When a (100)-oriented anatase TiO$_2$/SnO$_2$ superlattice (3 and 1 cation planes in turn, stress-free) is calculated with DFT (PBEsol) (remark: not checked against measurements), the energy relative to 0.75 anatase TiO2 + 0.25 rutile SnO2 is 120.6 meV per formula unit.